* NaFe$_4$In$_2$SbO$_{12}$ (010) surface in Pmna, No. 53: r²SCAN+U surface energy per unit area 1.20 J/m²
* Co$_2$Zr$_2$TaN$_5$ in C2/m, No. 12: r2SCAN meta-GGA density 8.29 g cm⁻³, E$_{coh}$ per atom 6.36 eV/atom
* ScCoPdIn in P4/nmm, (100) surface: r²SCAN+rVV10 E$_{vac}$ − E$_F$ 4.22 eV
* LaBiO$_4$ in C2/c, No. 15: the RPA on the bulk modulus (on r²SCAN's orbitals) B$_0$ (RPA) 124 GPa
* Fe2Co4AlGe in Amm2: r2SCAN meta-GGA largest site-resolved magnetic moment 3.06 μ_B, saturation magnetization 1.39 T, magnitude of the spin polarization at the Fermi level 100 %, E(lowest non-FM order) − E(FM) 153 meV per magnetic atom
* MgZnS2 in Pmc21: r²SCANh computed min. direct gap 3.94 eV, density 3.02 g cm⁻³, E$_{hull}$ (compound itself excluded from the hull) 25 meV/atom
* Sc$_3$InSe$_6$ in C2/c, No. 15: r²SCAN+rVV10 density 4.96 g cm⁻³, E$_{hull}$ (compound itself excluded from the hull) 12 meV/atom, E$_{coh}$ per atom 4.79 eV/atom
* Ba$_2$MgIrO$_6$ in Fm-3m, No. 225: r2SCAN meta-GGA E$_f$ -2.32 eV/atom
* Cu$_2$SeO$_6$ in P-1, No. 2: r²SCAN+U V/N 11.9 Å³ per atom
* Na$_2$CuCoSe$_2$ in Pmma, No. 51, double counting: fixed, bands: r2scan, kelvin: 600: r²SCAN+DMFT at 600 K with no U on the anions and a fixed double counting spectral weight on magnetic ions normalised to the total at the poorer edge of the DMFT energy gap, assigned 0 if there is no gap or a broad band sets it 53 %
* Ni$_3$Ga$_2$Sb$_4$ in P2$_1$/m, No. 11: r²SCAN+rVV10 E$_f$ -0.24 eV/atom
* ScSi2O6 in P21/m: r2SCAN meta-GGA V/N 12.1 Å³ per atom
* BaRh2Si2 in I4/mmm: r2SCAN meta-GGA E$_f$ -0.94 eV/atom
* ordered In$_{0.5}$Al$_{0.5}$OHF$_2$ in Imma, No. 74: G0W0 from r²SCAN min. E$_g$^dir (G0W0, r2SCAN start) 8.40 eV, ΔE$_g$ (direct minus fundamental, G0W0 from r²SCAN) 0.00 eV
* Sc$_2$MoN$_3$ in C222, No. 21: r2SCAN meta-GGA E$_f$ -1.63 eV/atom
* TlNiInI$_6$ in P-1, No. 2: r²SCAN+U largest site-resolved magnetic moment 1.54 μ_B, saturation magnetization 0.00 T, E(lowest non-FM order) − E(FM) -1 meV per magnetic atom